First-principles data

Crystal	Symmetry	System	Functional	Result
BaSrSc₂F₁₀	C2	-	HSE06+BSE	exciton binding energy (lowest direct state) 3.201 eV; lowest bright exciton energy 6.697 eV; n(589 nm) with excitonic effects 1.509
Cu₂In₂S₃Te	C2	-	DFT (r2SCAN)	E_f -0.6 eV per atom
Ti₃ZnIn₂	P4/mmm	-	PET-MAD-S 1.6 (machine-learned potential)	arithmetic mean of the Voigt and Reuss shear moduli 47.50 GPa; Hill Young's modulus E_H 122.3 GPa; C11 153.1 GPa; C12 53.75 GPa; C13 78.08 GPa; C33 135.8 GPa
Ti₄N₃	R3̄m	-	GFN1-xTB (tight binding)	min. optical phonon freq. at Γ (imag. as negative) 118.3 cm-1
Rb₂Pb₂AsP	R3m	-	GW (G0W0 from PBE)	calculated direct band gap 0.725 eV
Ag₄CuAuNb₂Te₈	I4̄m2	-	DFT (r2SCAN)	mean atomic volume 31 Å3/atom
In3NAs2	Imm2	-	DFT (PBEsol)	mean atomic volume 23 Å3/atom
Hf2Pt3Mn3	Pmmm	-	MACE-MPA-0 (machine-learned potential)	K_0 184 GPa
Ni₂AuAl₄	R3̄m	with the lattice vectors of Ni₂CuAl₄	r2SCAN+rVV10	N(E) within ~0.2 eV of E_F 0.430 states/eV per atom
Mg₆S₅Te	R3	-	PET-OMat-S (machine-learned potential)	E_f -1.3 eV per atom
AgGaSe₂O₈	C2/m	-	HSE06+BSE	exciton binding energy (lowest direct state) 0.738 eV; n(589 nm) with excitonic effects 1.855
Ca₄TiRuO₈	Cmmm	-	DFT (PBEsol)	net magnetic moment μ 0.1 μ_B/atom